Computed values

crystal, symmetry, functional, result, lab value
lanthanum cobalt beryllium phosphide LaCoBeP2, I-4m2, DFT (r2SCAN), ρ_calc 5.67 g/cm^3; formation energy with respect to competing phases 76 meV/atom; cohesive energy 4.75 eV atom⁻¹; total DOS at the Fermi energy 0.56 per eV per atom, -
LaAgSi2, Cmcm, DFT (r2SCAN), ρ_calc 6.13 g/cm^3; formation energy with respect to competing phases -3 meV/atom; total DOS at the Fermi energy 0.25 per eV per atom, -
barium mercury tin sulfide BaHgSnS4, Ama2, r2SCAN+rVV10, ρ_calc 4.97 g/cm^3; formation energy with respect to competing phases 4 meV/atom; cohesive energy 3.72 eV atom⁻¹, "BaHgSnS4 (β, orthorhombic): density = 5.01 g/cm³ (calculated from X-ray cell)"
rubidium gallium aluminum telluride RbGaAl2Te5, Cm, r2SCAN+rVV10, ρ_calc 4.59 g/cm^3; formation energy with respect to competing phases 29 meV/atom; cohesive energy 3.31 eV atom⁻¹, -
CsBF4, F-43m, DFT (LDA), ρ_calc 3.65 g/cm^3, "CsBF4 (barite type, Pnma): density = 3.305 g/cm³"
Cs4Te2Cl3, I4/mmm, r2SCAN+rVV10, ρ_calc 4.37 g/cm^3; formation energy with respect to competing phases 42 meV/atom; cohesive energy 3.12 eV atom⁻¹; total DOS at the Fermi energy 0.07 per eV per atom, -
sodium oxide NaO2, Pnnm, r2SCAN+rVV10, ρ_calc 2.37 g/cm^3; formation energy with respect to competing phases -40 meV/atom; cohesive energy 3.17 eV atom⁻¹, "density = 2.25 g/cm³ (marcasite type (III), below -77 C)"
Li4Mg2CS2, P-3m1, r2SCAN+rVV10, ρ_calc 1.96 g/cm^3; formation energy with respect to competing phases 109 meV/atom; cohesive energy 3.56 eV atom⁻¹, -
RhPb4, I422, DFT (r2SCAN), ρ_calc 11.69 g/cm^3; formation energy with respect to competing phases 91 meV/atom; cohesive energy 3.35 eV atom⁻¹; total DOS at the Fermi energy 0.58 per eV per atom, -
Tl3Bi intermetallic, R-3m, DFT (r2SCAN), ρ_calc 11.04 g/cm^3; cohesive energy 2.12 eV atom⁻¹; total DOS at the Fermi energy 0.469 per eV per atom, -
RbAuH2, P63/mmc, DFT (r2SCAN), ρ_calc 4.75 g/cm^3; cohesive energy 2.48 eV atom⁻¹, -
Cs2AlBS4, P-1, r2SCAN+rVV10, ρ_calc 3.22 g/cm^3; cohesive energy 4.25 eV atom⁻¹, -
sodium strontium bismuth sulfide NaSr2BiS4, Cmmm, DFT (r2SCAN), ρ_calc 4.26 g/cm^3, -
potassium palladium silicide KPd3Si2, P6/mmm, DFT (r2SCAN), ρ_calc 6.33 g/cm^3; cohesive energy 4.26 eV atom⁻¹; total DOS at the Fermi energy 0.161 per eV per atom, -
WMo2Te2O15, Cc, DFT (r2SCAN), ρ_calc 5.91 g/cm^3; formation energy with respect to competing phases 17 meV/atom; cohesive energy 4.96 eV atom⁻¹, -
sodium scandium zirconium nitride NaScZr2N4, R-3m, DFT (r2SCAN), ρ_calc 5.07 g/cm^3; formation energy with respect to competing phases 1 meV/atom; cohesive energy 6.20 eV atom⁻¹, -
vanadium rhenium osmium silicide V2Re2OsSi, P-3m1, DFT (r2SCAN), ρ_calc 14.31 g/cm^3; cohesive energy 6.64 eV atom⁻¹; total DOS at the Fermi energy 0.164 per eV per atom, -
BaGeF6, R-3m, DFT (r2SCAN), ρ_calc 4.86 g/cm^3; formation energy with respect to competing phases -124 meV/atom; cohesive energy 4.77 eV atom⁻¹, density = 4.56 g/cm³
NbMoCo intermetallic, Fmmm, DFT (r2SCAN), ρ_calc 9.41 g/cm^3; formation energy with respect to competing phases 116 meV/atom; cohesive energy 5.58 eV atom⁻¹; total DOS at the Fermi energy 0.98 per eV per atom, -
La2O2BrCl, P4mm, DFT (r2SCAN), ρ_calc 5.67 g/cm^3; formation energy with respect to competing phases 5 meV/atom; cohesive energy 6.09 eV atom⁻¹, -
BaGe2F, P4/nmm, r2SCAN+rVV10, ρ_calc 5.67 g/cm^3; formation energy with respect to competing phases 49 meV/atom; cohesive energy 4.58 eV atom⁻¹; total DOS at the Fermi energy 0.15 per eV per atom, -
Mg2Ni, I4/mcm, DFT (r2SCAN), ρ_calc 3.54 g/cm^3; formation energy with respect to competing phases -27 meV/atom; cohesive energy 2.81 eV atom⁻¹; total DOS at the Fermi energy 0.32 per eV per atom, "Mg2Ni (hexagonal, P6222): density = 3.43 g/cm³ (calculated from unit cell)"
PbBI5, I-4, r2SCAN+rVV10, ρ_calc 5.26 g/cm^3; formation energy with respect to competing phases 96 meV/atom; cohesive energy 2.64 eV atom⁻¹, -
Ta3In intermetallic, P4/mmm, DFT-PBEsol, ρ_calc 14.88 g/cm^3; total DOS at the Fermi energy 0.51 per eV per atom, -
NiBi6Br, Cm, r2SCAN+rVV10, ρ_calc 9.17 g/cm^3; formation energy with respect to competing phases 42 meV/atom; cohesive energy 2.80 eV atom⁻¹; total DOS at the Fermi energy 0.30 per eV per atom, -
BaCdTlH, P4/nmm, rev-vdW-DF2, ρ_calc 7.44 g/cm^3; formation energy with respect to competing phases 41 meV/atom; total DOS at the Fermi energy 0.49 per eV per atom, -
radium yttrium protactinium oxide Ra2YPaO6, Fm-3m, DFT (r2SCAN), ρ_calc 8.28 g/cm^3; formation energy with respect to competing phases -96 meV/atom; cohesive energy 6.63 eV atom⁻¹, -
Ba(IO3)2, Cm, DFT (r2SCAN), ρ_calc 4.56 g/cm^3; formation energy with respect to competing phases 40 meV/atom; cohesive energy 3.51 eV atom⁻¹, Ba(IO3)2 (C2/c): density = 5.23 g/cm³ (293 K)
SrGaSi, P63/mmc, DFT (r2SCAN), ρ_calc 4.30 g/cm^3; formation energy with respect to competing phases -4 meV/atom; cohesive energy 3.65 eV atom⁻¹; total DOS at the Fermi energy 0.34 per eV per atom, -
platinum zinc silicide PtZnSi, Pnma, DFT (r2SCAN), ρ_calc 9.83 g/cm^3; formation energy with respect to competing phases 18 meV/atom; cohesive energy 4.45 eV atom⁻¹; total DOS at the Fermi energy 0.39 per eV per atom, -
LaSb2O4I, P4/mmm, r2SCAN+rVV10, ρ_calc 6.56 g/cm^3; cohesive energy 4.88 eV atom⁻¹, -
technetium iridium boride TcIrB4, P21/m, r2SCAN+rVV10, ρ_calc 10.08 g/cm^3; formation energy with respect to competing phases 8 meV/atom; cohesive energy 6.88 eV atom⁻¹; total DOS at the Fermi energy 0.17 per eV per atom, -